First-principles data

## bare NiSi(010), in the setting Pnma, whose b is the shortest axis, surface Ni atom (bonded to 4 Si, and to 2 C of the adsorbate; 0.2 Å above the adsorbate-free surface's top heavy atom) beside intact adsorbed CoCp(CO)2, coverage 0.89 per nm²
r2SCAN ΔSCF on r2SCAN+rVV10 geometries results
remark: its lab check passed, but had no case like this; the thin slab distorts; the surface is metastable, as it has a lower form; partly dissociated, with a bond stretched by over 18%; a bond of the surface opens
Ni 2p3/2 chemical shift referenced to the substrate's own Ni 2p3/2 line: -0.64 eV
initial-state contribution to the Ni 2p3/2 core-level shift relative to the substrate peak: -0.59 eV
screening component of the substrate-referenced nickel 2p3/2 binding-energy shift: -0.05 eV